Relaxed structures from a DFT study of these cases, among others:
- an antiparallel bilayer of H-WTe2 on GaS in AbbA BaB stacking; sites lettered from the bottom, anions in capitals, strained to a common lattice
- an antiparallel bilayer of H-WTe2 on GaS in AbbA CbC stacking; sites lettered from the bottom, anions in capitals, strained to a common lattice
- an antiparallel bilayer of H-WTe2 on GaS midway between AbbA BaB and AbbA CbC stacking; sites lettered from the bottom, anions in capitals, strained to a common lattice
- an antiparallel bilayer of H-WTe2 on GaS in AbbA AcA stacking; sites lettered from the bottom, anions in capitals, strained to a common lattice
- an antiparallel bilayer of H-WTe2 on GaS sliding from AbbA BaB to AbbA CbC stacking; sites lettered from the bottom, anions in capitals, strained to a common lattice
- an antiparallel bilayer of H-WTe2 on GaS with its upper layer shifted 1/6 of the cell's long diagonal from AbbA AcA stacking; sites lettered from the bottom, anions in capitals, strained to a common lattice
- an antiparallel bilayer of H-WTe2 on GaS with its upper layer shifted 5/12 of the cell's long diagonal from AbbA AcA stacking; sites lettered from the bottom, anions in capitals, strained to a common lattice
- an antiparallel bilayer of H-WTe2 on GaS with its upper layer shifted 7/12 of the cell's long diagonal from AbbA AcA stacking; sites lettered from the bottom, anions in capitals, strained to a common lattice

They can include metastable forms, forms that only their symmetry keeps from distorting, and reference structures, such as a clean host or a free molecule. Many lattices were held, and may come from another functional.

A free-standing sheet (2 Te and 1 W atoms), relaxed in r2SCAN+rVV10:
3
Lattice="3.0449 -1.7704 0 3.0449 1.7704 0 0 0 18" pbc="T T F"
Te 6.089 0 7.196
W 2.032 0 9
Te 6.089 0 10.804

A free-standing sheet (2 Te and 1 W atoms), relaxed in r2SCAN+rVV10:
3
Lattice="3.0821 -1.7795 0 3.0821 1.7795 0 0 0 18" pbc="T T F"
Te 0 0 7.207
W 2.055 0 9
Te 0 0 10.793

A free-standing sheet (2 Ga, 2 S, 2 Te and 1 W atoms), relaxed in r2SCAN+rVV10:
7
Lattice="3.0821 -1.7795 0 3.0821 1.7795 0 0 0 26" pbc="T T F"
S 0 0 6.904
Ga 2.055 0 7.989
Ga 2.055 0 10.426
S 0 0 11.512
Te 0 0 15.542
W 4.11 0 17.336
Te 0 0 19.129

A free-standing sheet (2 Ga, 2 S, 2 Te and 1 W atoms), relaxed in r2SCAN+rVV10 with the layers' lateral shift held:
7
Lattice="3.0821 -1.7795 0 3.0821 1.7795 0 0 0 26" pbc="T T F"
S 0.012 0 7.032
Ga 2.067 0 8.117
Ga 2.045 0 10.554
S 6.15 0 11.64
Te 1.031 0 15.395
W 5.137 0 17.189
Te 1.024 0 18.982

A free-standing sheet (2 Ga, 2 S, 2 Te and 1 W atoms), relaxed in r2SCAN+rVV10:
7
Lattice="3.0821 -1.7795 0 3.0821 1.7795 0 0 0 26" pbc="T T F"
S 0 0 7.212
Ga 2.055 0 8.297
Ga 2.055 0 10.735
S 0 0 11.821
Te 2.055 0 15.232
W 0 0 17.025
Te 2.055 0 18.818

A free-standing sheet (2 Ga, 2 S, 2 Te and 1 W atoms), relaxed in r2SCAN+rVV10 with the layers' lateral shift held:
7
Lattice="3.0821 -1.7795 0 3.0821 1.7795 0 0 0 26" pbc="T T F"
S 6.158 0 7.178
Ga 2.048 0 8.263
Ga 2.061 0 10.701
S 0.007 0 11.787
Te 2.567 0 15.257
W 0.514 0 17.051
Te 2.57 0 18.843

A free-standing sheet (2 Ga, 2 S, 2 Te and 1 W atoms), relaxed in r2SCAN+rVV10 with the layers' lateral shift held:
7
Lattice="3.0821 -1.7795 0 3.0821 1.7795 0 0 0 26" pbc="T T F"
S 6.161 0 7.145
Ga 2.051 0 8.23
Ga 2.059 0 10.668
S 0.003 0 11.754
Te 3.082 0 15.295
W 1.027 0 17.088
Te 3.083 0 18.881

A free-standing sheet (2 Ga, 2 S, 2 Te and 1 W atoms), relaxed in r2SCAN+rVV10 with the layers' lateral shift held:
7
Lattice="3.0821 -1.7795 0 3.0821 1.7795 0 0 0 26" pbc="T T F"
S 0.001 0 7.16
Ga 2.056 0 8.245
Ga 2.054 0 10.683
S 6.162 0 11.768
Te 3.597 0 15.282
W 1.541 0 17.075
Te 3.595 0 18.868

A free-standing sheet (2 Ga, 2 S, 2 Te and 1 W atoms), relaxed in r2SCAN+rVV10:
7
Lattice="3.0821 -1.7795 0 3.0821 1.7795 0 0 0 26" pbc="T T F"
S 0 0 7.189
Ga 2.055 0 8.274
Ga 2.055 0 10.712
S 0 0 11.797
Te 4.11 0 15.264
W 2.055 0 17.056
Te 4.11 0 18.849

A free-standing sheet (2 Ga, 2 S, 2 Te and 1 W atoms), relaxed in r2SCAN+rVV10 with the layers' lateral shift held:
7
Lattice="3.0821 -1.7795 0 3.0821 1.7795 0 0 0 26" pbc="T T F"
S 6.156 0 7.02
Ga 2.047 0 8.105
Ga 2.061 0 10.542
S 0.01 0 11.628
Te 5.134 0 15.412
W 3.082 0 17.205
Te 5.139 0 18.998

A free-standing sheet (2 Te and 1 W atoms), relaxed in rev-vdW-DF2:
3
Lattice="3.0363 -1.7654 0 3.0363 1.7654 0 0 0 18" pbc="T T F"
Te 6.072 0 7.175
W 2.027 0 9
Te 6.072 0 10.825

A free-standing sheet (2 Ga and 2 S atoms), relaxed in rev-vdW-DF2:
4
Lattice="3.0872 -1.7824 0 3.0872 1.7824 0 0 0 19" pbc="T T F"
S 0 0 7.165
Ga 2.058 0 8.274
Ga 2.058 0 10.726
S 0 0 11.835

A free-standing sheet (2 Te and 1 W atoms), relaxed in rev-vdW-DF2:
3
Lattice="3.0872 -1.7824 0 3.0872 1.7824 0 0 0 18" pbc="T T F"
Te 0 0 7.193
W 2.058 0 9
Te 0 0 10.807

A free-standing sheet (2 Ga, 2 S, 2 Te and 1 W atoms), relaxed in rev-vdW-DF2:
7
Lattice="3.0872 -1.7824 0 3.0872 1.7824 0 0 0 26" pbc="T T F"
S 0 0 6.895
Ga 2.058 0 8.004
Ga 2.058 0 10.457
S 0 0 11.569
Te 0 0 15.51
W 4.116 0 17.319
Te 0 0 19.126

A free-standing sheet (2 Ga, 2 S, 2 Te and 1 W atoms), relaxed in rev-vdW-DF2 with the layers' lateral shift held:
7
Lattice="3.0872 -1.7824 0 3.0872 1.7824 0 0 0 26" pbc="T T F"
S 0.011 0 7.018
Ga 2.069 0 8.127
Ga 2.049 0 10.58
S 6.162 0 11.693
Te 1.032 0 15.37
W 5.145 0 17.179
Te 1.026 0 18.985

A free-standing sheet (2 Ga, 2 S, 2 Te and 1 W atoms), relaxed in rev-vdW-DF2:
7
Lattice="3.0872 -1.7824 0 3.0872 1.7824 0 0 0 26" pbc="T T F"
S 0 0 7.206
Ga 2.058 0 8.316
Ga 2.058 0 10.769
S 0 0 11.883
Te 2.058 0 15.195
W 0 0 17.003
Te 2.058 0 18.81

A free-standing sheet (2 Ga, 2 S, 2 Te and 1 W atoms), relaxed in rev-vdW-DF2 with the layers' lateral shift held:
7
Lattice="3.0872 -1.7824 0 3.0872 1.7824 0 0 0 26" pbc="T T F"
S 6.167 0 7.167
Ga 2.051 0 8.276
Ga 2.065 0 10.73
S 0.008 0 11.844
Te 2.571 0 15.227
W 0.514 0 17.036
Te 2.574 0 18.843

A free-standing sheet (2 Ga, 2 S, 2 Te and 1 W atoms), relaxed in rev-vdW-DF2 with the layers' lateral shift held:
7
Lattice="3.0872 -1.7824 0 3.0872 1.7824 0 0 0 26" pbc="T T F"
S 6.171 0 7.14
Ga 2.055 0 8.25
Ga 2.062 0 10.703
S 0.003 0 11.816
Te 3.087 0 15.257
W 1.029 0 17.064
Te 3.088 0 18.871

A free-standing sheet (2 Ga, 2 S, 2 Te and 1 W atoms), relaxed in rev-vdW-DF2 with the layers' lateral shift held:
7
Lattice="3.0872 -1.7824 0 3.0872 1.7824 0 0 0 26" pbc="T T F"
S 0.002 0 7.153
Ga 2.06 0 8.263
Ga 2.058 0 10.716
S 6.171 0 11.829
Te 3.603 0 15.247
W 1.543 0 17.054
Te 3.601 0 18.861

A free-standing sheet (2 Ga, 2 S, 2 Te and 1 W atoms), relaxed in rev-vdW-DF2:
7
Lattice="3.0872 -1.7824 0 3.0872 1.7824 0 0 0 26" pbc="T T F"
S 0 0 7.192
Ga 2.058 0 8.302
Ga 2.058 0 10.755
S 0 0 11.867
Te 4.116 0 15.215
W 2.058 0 17.022
Te 4.116 0 18.829

A free-standing sheet (2 Ga, 2 S, 2 Te and 1 W atoms), relaxed in rev-vdW-DF2 with the layers' lateral shift held:
7
Lattice="3.0872 -1.7824 0 3.0872 1.7824 0 0 0 26" pbc="T T F"
S 6.166 0 7.01
Ga 2.05 0 8.12
Ga 2.064 0 10.572
S 0.01 0 11.685
Te 5.143 0 15.38
W 3.087 0 17.188
Te 5.148 0 18.995

A free-standing sheet (2 Te and 1 W atoms), relaxed in optB86b-vdW:
3
Lattice="3.033 -1.7635 0 3.033 1.7635 0 0 0 18" pbc="T T F"
Te 6.065 0 7.174
W 2.024 0 9
Te 6.065 0 10.826

A free-standing sheet (2 Te and 1 W atoms), relaxed in optB86b-vdW:
3
Lattice="3.0821 -1.7794 0 3.0821 1.7794 0 0 0 18" pbc="T T F"
Te 0 0 7.192
W 2.055 0 9
Te 0 0 10.808

A free-standing sheet (2 Ga, 2 S, 2 Te and 1 W atoms), relaxed in optB86b-vdW:
7
Lattice="3.0821 -1.7794 0 3.0821 1.7794 0 0 0 26" pbc="T T F"
S 0 0 6.897
Ga 2.055 0 8.009
Ga 2.055 0 10.457
S 0 0 11.571
Te 0 0 15.503
W 4.109 0 17.314
Te 0 0 19.122

A free-standing sheet (2 Ga, 2 S, 2 Te and 1 W atoms), relaxed in optB86b-vdW with the layers' lateral shift held:
7
Lattice="3.0821 -1.7794 0 3.0821 1.7794 0 0 0 26" pbc="T T F"
S 0.012 0 7.016
Ga 2.066 0 8.128
Ga 2.045 0 10.576
S 6.151 0 11.691
Te 1.03 0 15.368
W 5.137 0 17.178
Te 1.024 0 18.986

A free-standing sheet (2 Ga, 2 S, 2 Te and 1 W atoms), relaxed in optB86b-vdW:
7
Lattice="3.0821 -1.7794 0 3.0821 1.7794 0 0 0 26" pbc="T T F"
S 0 0 7.204
Ga 2.055 0 8.316
Ga 2.055 0 10.765
S 0 0 11.88
Te 2.055 0 15.194
W 0 0 17.004
Te 2.055 0 18.812

A free-standing sheet (2 Ga, 2 S, 2 Te and 1 W atoms), relaxed in optB86b-vdW with the layers' lateral shift held:
7
Lattice="3.0821 -1.7794 0 3.0821 1.7794 0 0 0 26" pbc="T T F"
S 6.157 0 7.165
Ga 2.047 0 8.276
Ga 2.062 0 10.726
S 0.008 0 11.841
Te 2.567 0 15.226
W 0.513 0 17.036
Te 2.57 0 18.844

A free-standing sheet (2 Ga, 2 S, 2 Te and 1 W atoms), relaxed in optB86b-vdW with the layers' lateral shift held:
7
Lattice="3.0821 -1.7794 0 3.0821 1.7794 0 0 0 26" pbc="T T F"
S 6.161 0 7.138
Ga 2.051 0 8.249
Ga 2.058 0 10.698
S 0.003 0 11.812
Te 3.082 0 15.256
W 1.027 0 17.066
Te 3.083 0 18.874

A free-standing sheet (2 Ga, 2 S, 2 Te and 1 W atoms), relaxed in optB86b-vdW with the layers' lateral shift held:
7
Lattice="3.0821 -1.7794 0 3.0821 1.7794 0 0 0 26" pbc="T T F"
S 0.002 0 7.149
Ga 2.056 0 8.261
Ga 2.054 0 10.71
S 6.161 0 11.824
Te 3.597 0 15.248
W 1.541 0 17.057
Te 3.595 0 18.865

A free-standing sheet (2 Ga, 2 S, 2 Te and 1 W atoms), relaxed in optB86b-vdW:
7
Lattice="3.0821 -1.7794 0 3.0821 1.7794 0 0 0 26" pbc="T T F"
S 0 0 7.186
Ga 2.055 0 8.297
Ga 2.055 0 10.747
S 0 0 11.86
Te 4.109 0 15.219
W 2.055 0 17.028
Te 4.109 0 18.837

A free-standing sheet (2 Ga, 2 S, 2 Te and 1 W atoms), relaxed in optB86b-vdW with the layers' lateral shift held:
7
Lattice="3.0821 -1.7794 0 3.0821 1.7794 0 0 0 26" pbc="T T F"
S 6.155 0 7.009
Ga 2.046 0 8.121
Ga 2.061 0 10.569
S 0.01 0 11.683
Te 5.134 0 15.378
W 3.082 0 17.188
Te 5.139 0 18.996

A free-standing sheet (2 Te and 1 W atoms), relaxed in LDA:
3
Lattice="2.988 -1.7373 0 2.988 1.7373 0 0 0 18" pbc="T T F"
Te 5.975 0 7.188
W 1.994 0 9
Te 5.975 0 10.812

A free-standing sheet (2 Te and 1 W atoms), relaxed in LDA:
3
Lattice="3.034 -1.7517 0 3.034 1.7517 0 0 0 18" pbc="T T F"
Te 0 0 7.205
W 2.023 0 9
Te 0 0 10.795

A free-standing sheet (2 Ga, 2 S, 2 Te and 1 W atoms), relaxed in LDA:
7
Lattice="3.034 -1.7517 0 3.034 1.7517 0 0 0 26" pbc="T T F"
S 0 0 6.95
Ga 2.023 0 8.047
Ga 2.023 0 10.455
S 0 0 11.555
Te 0 0 15.476
W 4.045 0 17.272
Te 0 0 19.067

A free-standing sheet (2 Ga, 2 S, 2 Te and 1 W atoms), relaxed in LDA with the layers' lateral shift held:
7
Lattice="3.034 -1.7517 0 3.034 1.7517 0 0 0 26" pbc="T T F"
S 0.008 0 7.082
Ga 2.031 0 8.179
Ga 2.016 0 10.587
S 6.058 0 11.687
Te 1.014 0 15.323
W 5.057 0 17.119
Te 1.009 0 18.914

A free-standing sheet (2 Ga, 2 S, 2 Te and 1 W atoms), relaxed in LDA:
7
Lattice="3.034 -1.7517 0 3.034 1.7517 0 0 0 26" pbc="T T F"
S 0 0 7.3
Ga 2.023 0 8.397
Ga 2.023 0 10.806
S 0 0 11.909
Te 2.023 0 15.104
W 0 0 16.902
Te 2.023 0 18.696

A free-standing sheet (2 Ga, 2 S, 2 Te and 1 W atoms), relaxed in LDA with the layers' lateral shift held:
7
Lattice="3.034 -1.7517 0 3.034 1.7517 0 0 0 26" pbc="T T F"
S 6.06 0 7.259
Ga 2.015 0 8.355
Ga 2.03 0 10.765
S 0.008 0 11.867
Te 2.527 0 15.14
W 0.505 0 16.937
Te 2.53 0 18.732

A free-standing sheet (2 Ga, 2 S, 2 Te and 1 W atoms), relaxed in LDA with the layers' lateral shift held:
7
Lattice="3.034 -1.7517 0 3.034 1.7517 0 0 0 26" pbc="T T F"
S 6.064 0 7.216
Ga 2.018 0 8.313
Ga 2.027 0 10.722
S 0.004 0 11.823
Te 3.034 0 15.192
W 1.011 0 16.988
Te 3.035 0 18.783

A free-standing sheet (2 Ga, 2 S, 2 Te and 1 W atoms), relaxed in LDA with the layers' lateral shift held:
7
Lattice="3.034 -1.7517 0 3.034 1.7517 0 0 0 26" pbc="T T F"
S 0 0 7.231
Ga 2.023 0 8.328
Ga 2.023 0 10.737
S 6.067 0 11.838
Te 3.54 0 15.179
W 1.517 0 16.974
Te 3.539 0 18.77

A free-standing sheet (2 Ga, 2 S, 2 Te and 1 W atoms), relaxed in LDA:
7
Lattice="3.034 -1.7517 0 3.034 1.7517 0 0 0 26" pbc="T T F"
S 0 0 7.265
Ga 2.023 0 8.362
Ga 2.023 0 10.772
S 0 0 11.872
Te 4.045 0 15.153
W 2.023 0 16.948
Te 4.045 0 18.744

A free-standing sheet (2 Ga, 2 S, 2 Te and 1 W atoms), relaxed in LDA with the layers' lateral shift held:
7
Lattice="3.034 -1.7517 0 3.034 1.7517 0 0 0 26" pbc="T T F"
S 6.063 0 7.068
Ga 2.018 0 8.165
Ga 2.027 0 10.573
S 0.006 0 11.673
Te 5.055 0 15.342
W 3.034 0 17.138
Te 5.058 0 18.933

A free-standing sheet (2 Ga, 2 S, 2 Te and 1 W atoms), relaxed in r2SCAN+rVV10 with the layers' lateral shift held:
7
Lattice="3.0821 -1.7795 0 3.0821 1.7795 0 0 0 26" pbc="T T F"
S 3.079 1.769 7.093
Ga 2.052 -0.011 8.178
Ga 2.058 0.009 10.615
S 3.085 -1.767 11.701
Te 3.082 0.442 15.334
W 1.027 0.445 17.127
Te 3.083 0.448 18.92
